Calculations on AgAl (R-3m) (started as R-3m) with PET-MAD-S 1.6 (machine-learned potential) yield an energy relative to the Cmmm structure of -40.54 meV/atom.
With PBE, we obtain for NbW (Pm-3m) (remark: doubtful: it includes the strain energy of another functional's geometry) an energy relative to the Cmmm structure of 5.16 meV/atom.
Calculations on RuFe (R-3m) with LDA (remark: not the ground state; doubtful: it includes the strain energy of another functional's geometry) yield an energy relative to the Cmmm structure of -197.7 meV/atom.
Calculations on BiTaO4 (I41/amd) with SevenNet-0 (machine-learned potential) yield an energy relative to the Cmmm structure of -10.24 meV/atom.
With PBE+rVV10L, we obtain for CoFe (R-3m) (remark: doubtful: it includes the strain energy of another functional's geometry) an energy relative to the Cmmm structure of 34.91 meV/atom.
Calculations on CoNi3 (P6_3/mmc) with PET-OMat-S (machine-learned potential) yield an energy relative to the Cmmm structure of 5.20 meV/atom.
With r²SCAN, we obtain for Ta2O5 (Cmmm) (initial space group P2/m) an energy relative to the Cmmm structure of 0.00 meV/atom.
With PBEsol, we obtain for HfSi (Cmmm) (Amm2 symmetry before relaxation) (remark: doubtful: it includes the strain energy of another functional's geometry) an energy relative to the Cmmm structure of 0.11 meV/atom.
With r2SCAN+rVV10, we obtain for Nb2O5 (P2/m) an energy relative to the Cmmm structure of -0.20 meV/atom.
Calculations on FeNi2 (Fd-3m) with LAK (remark: doubtful: it includes the strain energy of another functional's geometry) yield an energy relative to the Cmmm structure of 160.2 meV/atom.
Calculations on V2S5 (I4/mmm) with PET-OMat-S (machine-learned potential) yield an energy relative to the Cmmm structure of 72.79 meV/atom.
Calculations on VW (R-3m) with r²SCAN (remark: doubtful: it includes the strain energy of another functional's geometry) yield an energy relative to the Cmmm structure of 376.0 meV/atom.